DFT results

r²SCAN gives monoclinic PdNiCa3 in C2/m a total magnetic moment per atom of 0.00 Bohr magnetons per atom.

r²SCAN gives trigonal Sr2H3I in P-3m1 a total magnetic moment per atom of 0.00 Bohr magnetons per atom.

r2SCAN+rVV10 gives HgGe in R-3m a total magnetic moment per atom of 0.00 Bohr magnetons per atom.

r²SCAN predicts that orthorhombic TaLi5S4Br2 in Amm2 has a total magnetic moment per atom of 0.00 Bohr magnetons per atom.

HSE gives orthorhombic SnGaZnP3 in C2221 a total magnetic moment per atom of 0.00 Bohr magnetons per atom.

r²SCAN predicts that rhombohedral Ti2ON in R-3m has a total magnetic moment per atom of 0.00 Bohr magnetons per atom.

rev-vdW-DF2 predicts that trigonal Zr2Te3I in P3m1 has a total magnetic moment per atom of 0.00 Bohr magnetons per atom.

r²SCAN gives hexagonal MoWB4 in P-6m2 a total magnetic moment per atom of 0.00 Bohr magnetons per atom.

HSE gives trigonal CdCuTeI in P3m1 a total magnetic moment per atom of 0.00 Bohr magnetons per atom.

r²SCAN gives tetragonal Tl2CdLi2Na in P4/mmm a total magnetic moment per atom of 0.00 Bohr magnetons per atom.

r²SCAN predicts that LiB in R-3m has a total magnetic moment per atom of 0.00 Bohr magnetons per atom.

vdW-DF-cx predicts that orthorhombic Au3AgBr4 in P222 has a total magnetic moment per atom of 0.00 Bohr magnetons per atom.

rev-vdW-DF2 gives anti-Ruddlesden-Popper Na4OI2 a total magnetic moment per atom of 0.00 Bohr magnetons per atom.

r2SCAN+rVV10 gives monoclinic AgTe in P21/c a total magnetic moment per atom of 0.00 Bohr magnetons per atom.

r²SCAN gives tetragonal OsSb2 in I4/mcm a total magnetic moment per atom of 0.00 Bohr magnetons per atom.

r²SCAN gives orthorhombic TaURb3O7 in Cmcm a total magnetic moment per atom of 0.00 Bohr magnetons per atom.

GGA-PBEsol predicts that cubic Laves phase Pd2Sr has a total magnetic moment per atom of 0.00 Bohr magnetons per atom.

r²SCAN predicts that tetragonal NbBa2TlO6 in I4/m has a total magnetic moment per atom of 0.00 Bohr magnetons per atom.

rev-vdW-DF2 gives NaH2S(SeH) in P21 a total magnetic moment per atom of 0.00 Bohr magnetons per atom.

r2SCAN+rVV10 gives tetragonal AuRbCl2 in I4/mcm a total magnetic moment per atom of 0.00 Bohr magnetons per atom.

r²SCAN predicts that hexagonal PbIn in P-6m2 has a total magnetic moment per atom of 0.00 Bohr magnetons per atom.

GGA-PBEsol predicts that hexagonal Zr3Sc2Sb3 in P63/mcm has a total magnetic moment per atom of 0.00 Bohr magnetons per atom.

r²SCAN predicts that RbHSeO3 in P-1 has a total magnetic moment per atom of 0.00 Bohr magnetons per atom.

r2SCAN+D3 gives PbCl2-type BaBrCl in Pnma a total magnetic moment per atom of 0.00 Bohr magnetons per atom.

r²SCAN gives hexagonal ZrIr2Si in P63/mmc a total magnetic moment per atom of 0.00 Bohr magnetons per atom.

r²SCAN predicts that rhombohedral ZrScN in R3m has a total magnetic moment per atom of 0.00 Bohr magnetons per atom.

r²SCAN predicts that tetragonal TcY2H5 in I4mm has a total magnetic moment per atom of 0.00 Bohr magnetons per atom.

r²SCAN gives Li3B2C4 in P-6m2 a total magnetic moment per atom of 0.00 Bohr magnetons per atom.

r2SCAN+rVV10 gives cubic HgCsCl3 in Pm-3m a total magnetic moment per atom of 0.00 Bohr magnetons per atom.

GGA-PBEsol gives trigonal PtPbSe in P3121 a total magnetic moment per atom of 0.00 Bohr magnetons per atom.

r²SCAN gives LaAcC4 in C2/m a total magnetic moment per atom of 0.00 Bohr magnetons per atom.

r2SCAN+rVV10 gives monoclinic Mo2O6·H2O in P21 a total magnetic moment per atom of 0.00 Bohr magnetons per atom.